Calculated properties

bilayer with PtSTe on top of WSi2N4 / HSE06 with r2SCAN's spin-orbit shift / theoretical lower sheet's gap 2.730 eV / theoretical upper sheet's gap 1.230 eV
ScH2/AlN(0001) Schottky contact / r²SCAN / interface energy 1.67 J/m²